hydroxylated rutile SnO2(110), with 4.7 terminal OH and 4.7 bridging OH per nm², reaction O-H* + Ru(tmm)(CO)3 → O-Ru(CO)3(tmm·H)* (Ru(tmm)(CO)3 = tricarbonyl(trimethylenemethane)ruthenium) at a full inhibitor layer of (dimethylamino)trimethylsilane (bound by SiMe3(NMe2) + H* → SiC3H9* + C2H7N; 2.3 per nm²), less one molecule per cell,, 1.29 nm² surface unit cell by r2SCAN+rVV10 (remark: sensitive to the slab's thickness) -> reacting H-C distance at the transition state 1.31 angstrom, reacting Ru-O distance at the transition state 3.26 angstrom, reacting O-H distance at the transition state 1.48 angstrom, reacting Ru-C distance at the transition state 2.37 angstrom
clean tungsten (110) surface, reaction HfCp(NMe2)3 → C11H22HfN3* + H* (by C-H scission; HfCp(NMe2)3 = (cyclopentadienyl)tris(dimethylamido)hafnium) at a full inhibitor layer of butyltrihydroxysilane (bound by Si(nBu)(OH)3 → SiC4H11O3* + ½ H2; 5.4 per nm²), A = 1.48 nm², P = 10 Pa by transition-state theory on rev-vdW-DF2//r2SCAN+rVV10 (remark: not checked against measurements; a surface atom is drawn up, over an unknown barrier; from a constrained structure, not a true saddle; its electronic state is in doubt; the final products' energy is unknown; with estimated vibrations) -> common logarithm of the net per-site reaction rate in s⁻¹ at 150 °C, competition from other reactions ignored -120.1, common logarithm of the net per-site reaction rate in s⁻¹ at 250 °C, competition from other reactions ignored -98.5, common logarithm of the net per-site reaction rate in s⁻¹ at 350 °C, competition from other reactions ignored -83.8
disordered RuO2 layer on Ru(0001), with 3.8 OH per nm² (a model of ruthenium's native oxide), carrying the product of O-H* + Mo(NMe2)4 → O-Mo(NMe2)3* + HNMe2, H2 adsorbed, 1.57 nm² surface unit cell by r2SCAN+rVV10 (remark: not checked against measurements; one patch of a glass that a learned potential made; the precursor's own reaction is doubtful) -> adsorption energy of the intact molecule, negative when bound -0.09 eV
dimerized Si(100)-(2×1) surface saturated with one Cl atom per dimer atom, bis(ethylbenzene)molybdenum adsorbed, A = 1.18 nm², P = 10 Pa by transition-state theory on HSE06-D3(BJ)//r2SCAN+rVV10 (remark: not checked against measurements; a structure isn't fully relaxed; an electron probably moves on adsorption; its electronic state is in doubt) -> log₁₀ of the equilibrium fractional surface coverage of the undissociated molecule at 250 °C, reactions excluded -5.0
native oxide of molybdenum, modeled as amorphous MoO3 with 4.1 OH per nm², reaction O-H* + MoO2Cl2 → O-MoO2Cl* + HCl at a full inhibitor layer of pyridine (bound by pyridine → C5H4N* + H*; 2.0 per nm²), 1.46 nm² surface unit cell by HSE06-D3(BJ)//r2SCAN+rVV10 (remark: not checked against measurements; from a constrained structure, not a true saddle; one patch of a glass that a learned potential made) -> transition-state energy relative to the separated reactants -0.80 eV, change in transition-state energy on inhibition, inhibited minus uninhibited, most favourable site on each surface -1.06 eV
amorphous InGaZnO4 with 6.9 OH per nm², reaction O-H* + HfCp(NMe2)3 → O-Hf(C5H5)(NMe2)2* + HNMe2 (HfCp(NMe2)3 = (cyclopentadienyl)tris(dimethylamido)hafnium), 1.16 nm² cell by r2SCAN+rVV10 (remark: not checked against measurements; one patch of a glass that a learned potential made; the slab has a lower form) -> reaction energy to the adsorbed products, relative to the separated reactants -2.35 eV, reaction energy including product desorption, relative to the separated reactants -1.77 eV, by-product desorption energy 0.58 eV
hydroxylated monoclinic HfO2(-111), with 2.3 terminal OH and 2.3 bridging OH per nm², reaction HfCp(NMe2)3 → Hf(C5H5)(NMe2)2* + NMe2* (HfCp(NMe2)3 = (cyclopentadienyl)tris(dimethylamido)hafnium), 1.31 nm² cell by ωB97M-V//r2SCAN+rVV10 (remark: not checked against measurements) -> energy change from isolated reactants to adsorbed products, surface annealed -2.46 eV
clean cobalt (0001) surface, reaction CoCp2 → Co(C5H5)* + C5H5* (CoCp2 = bis(cyclopentadienyl)cobalt) at a full inhibitor layer of butanethiol (bound by BuSH → C4H9S* + ½ H2; 6.1 per nm²), less one molecule per cell,, A = 1.47 nm², P = 10 Pa by transition-state theory on optB88-vdW//r2SCAN+rVV10 (remark: not checked against measurements; a surface atom is drawn up, over an unknown barrier; from a constrained structure, not a true saddle; its electronic state is in doubt; the final products' energy is unknown; the inhibitors move aside, over an unknown barrier; with estimated vibrations) -> common logarithm of the net per-site reaction rate in s⁻¹ at 150 °C, competition from other reactions ignored -45.1, common logarithm of the net per-site reaction rate in s⁻¹ at 250 °C, competition from other reactions ignored -36.7, common logarithm of the net per-site reaction rate in s⁻¹ at 350 °C, competition from other reactions ignored -31.0